compound  symmetry  system  theory  result
Mg₂VN₃  Cmc2₁  temperature: 300, grain: 20  r2SCAN  lattice contribution to the thermal conductivity at 300 K, maximized over direction (Boltzmann equation, r2SCAN functional) 36.85 W/(m·K); r2SCAN-BTE orientationally averaged lattice thermal conductivity at 300 K in the isotopically pure limit 35.98 W/(m·K); 4ph scattering rate Γ_4ph normalised by the total rate for heat-carrying modes at 300 K (BTE with r2SCAN force constants) 3 %; cutoff MFP giving half of the total lattice thermal conductivity at 300 K by the BTE with the r2SCAN meta-GGA 89.3 nm; lattice thermal conductivity along the a axis at 300 K from the Boltzmann transport equation with r2SCAN 31.54 W/(m·K); κ_lat,b (300 K, BTE, r2SCAN) 36.85 W/(m·K)
MgTi2O3  R-3m  temperature: 300  r2SCAN  lattice contribution to the thermal conductivity at 300 K, maximized over direction (Boltzmann equation, r2SCAN functional) 56.82 W/(m·K); lowest principal lattice thermal conductivity at 300 K from the phonon Boltzmann equation with r2SCAN force constants 34.70 W/(m·K); ratio of maximum to minimum directional lattice thermal conductivity at 300 K from the Boltzmann transport equation with the r2SCAN functional 1.64; r2SCAN-BTE orientationally averaged lattice thermal conductivity at 300 K in the isotopically pure limit 59.83 W/(m·K); average frequency-normalised phonon linewidth at 300 K (Boltzmann transport, r2SCAN) 0.3 %; cutoff MFP giving half of the total lattice thermal conductivity at 300 K by the BTE with the r2SCAN meta-GGA 38.9 nm
yttrium monoaluminate  Pnma  temperature: 300, grain: 20  r2SCAN  lattice contribution to the thermal conductivity at 300 K, maximized over direction (Boltzmann equation, r2SCAN functional) 12.39 W/(m·K); r2SCAN-BTE orientationally averaged lattice thermal conductivity at 300 K in the isotopically pure limit 11.41 W/(m·K); 4ph scattering rate Γ_4ph normalised by the total rate for heat-carrying modes at 300 K (BTE with r2SCAN force constants) 3 %; cutoff MFP giving half of the total lattice thermal conductivity at 300 K by the BTE with the r2SCAN meta-GGA 86.5 nm
barium aluminum silicate  P-3c1  temperature: 300  r2SCAN  lattice contribution to the thermal conductivity at 300 K, maximized over direction (Boltzmann equation, r2SCAN functional) 5.06 W/(m·K); r2SCAN-BTE orientationally averaged lattice thermal conductivity at 300 K in the isotopically pure limit 4.01 W/(m·K); 4ph scattering rate Γ_4ph normalised by the total rate for heat-carrying modes at 300 K (BTE with r2SCAN force constants) 15 %; cutoff MFP giving half of the total lattice thermal conductivity at 300 K by the BTE with the r2SCAN meta-GGA 5.6 nm
RhAsS  Pca21  temperature: 300  r2SCAN  lattice contribution to the thermal conductivity at 300 K, maximized over direction (Boltzmann equation, r2SCAN functional) 31.25 W/(m·K); lowest principal lattice thermal conductivity at 300 K from the phonon Boltzmann equation with r2SCAN force constants 25.76 W/(m·K); ratio of maximum to minimum directional lattice thermal conductivity at 300 K from the Boltzmann transport equation with the r2SCAN functional 1.21; r2SCAN-BTE orientationally averaged lattice thermal conductivity at 300 K in the isotopically pure limit 28.52 W/(m·K); average frequency-normalised phonon linewidth at 300 K (Boltzmann transport, r2SCAN) 0.2 %; Wigner coherence term as a fraction of the total lattice thermal conductivity at 300 K (r2SCAN, Boltzmann transport) 0.0 %
PbSc₂S₄  Pnma  temperature: 300  r2SCAN+rVV10  lattice contribution to the thermal conductivity at 300 K, maximized over direction (Boltzmann equation, r2SCAN functional) 1.96 W/(m·K); r2SCAN-BTE orientationally averaged lattice thermal conductivity at 300 K in the isotopically pure limit 1.13 W/(m·K); 4ph scattering rate Γ_4ph normalised by the total rate for heat-carrying modes at 300 K (BTE with r2SCAN force constants) 23 %; cutoff MFP giving half of the total lattice thermal conductivity at 300 K by the BTE with the r2SCAN meta-GGA 2.0 nm; lattice thermal conductivity along the a axis at 300 K from the Boltzmann transport equation with r2SCAN 0.74 W/(m·K); κ_lat,b (300 K, BTE, r2SCAN) 1.96 W/(m·K)
KLaSe₃  Pmmn  temperature: 300  r2SCAN+rVV10  lattice contribution to the thermal conductivity at 300 K, maximized over direction (Boltzmann equation, r2SCAN functional) 1.78 W/(m·K); lowest principal lattice thermal conductivity at 300 K from the phonon Boltzmann equation with r2SCAN force constants 0.80 W/(m·K); ratio of maximum to minimum directional lattice thermal conductivity at 300 K from the Boltzmann transport equation with the r2SCAN functional 2.23; r2SCAN-BTE orientationally averaged lattice thermal conductivity at 300 K in the isotopically pure limit 1.20 W/(m·K); mean phonon Γ/ω (r2SCAN+vdW, 300 K) 5.2 %; proportion of κ_lat due to interband phonon tunnelling at 300 K (r2SCAN with vdW interactions) 13 %
LiBeVO₄  Cmcm  temperature: 300  r2SCAN  lattice contribution to the thermal conductivity at 300 K, maximized over direction (Boltzmann equation, r2SCAN functional) 15.05 W/(m·K); r2SCAN-BTE orientationally averaged lattice thermal conductivity at 300 K in the isotopically pure limit 7.26 W/(m·K); 4ph scattering rate Γ_4ph normalised by the total rate for heat-carrying modes at 300 K (BTE with r2SCAN force constants) 17 %; cutoff MFP giving half of the total lattice thermal conductivity at 300 K by the BTE with the r2SCAN meta-GGA 17.6 nm; lattice thermal conductivity along the a axis at 300 K from the Boltzmann transport equation with r2SCAN 3.05 W/(m·K); κ_lat,b (300 K, BTE, r2SCAN) 3.62 W/(m·K)
PMW  Pmn2₁  temperature: 300  r2SCAN  lattice contribution to the thermal conductivity at 300 K, maximized over direction (Boltzmann equation, r2SCAN functional) 1.64 W/(m·K); lowest principal lattice thermal conductivity at 300 K from the phonon Boltzmann equation with r2SCAN force constants 1.10 W/(m·K); ratio of maximum to minimum directional lattice thermal conductivity at 300 K from the Boltzmann transport equation with the r2SCAN functional 1.50; r2SCAN-BTE orientationally averaged lattice thermal conductivity at 300 K in the isotopically pure limit 1.32 W/(m·K); mean relative phonon linewidth at 300 K (r2SCAN) 6.5 %; proportion of the phonon thermal conductivity due to interband tunnelling at 300 K in r2SCAN 36 %
TmPS  Pnma  temperature: 300  r2SCAN  lattice contribution to the thermal conductivity at 300 K, maximized over direction (Boltzmann equation, r2SCAN functional) 8.57 W/(m·K); r2SCAN-BTE orientationally averaged lattice thermal conductivity at 300 K in the isotopically pure limit 6.63 W/(m·K); 4ph scattering rate Γ_4ph normalised by the total rate for heat-carrying modes at 300 K (BTE with r2SCAN force constants) 5 %; cutoff MFP giving half of the total lattice thermal conductivity at 300 K by the BTE with the r2SCAN meta-GGA 30.2 nm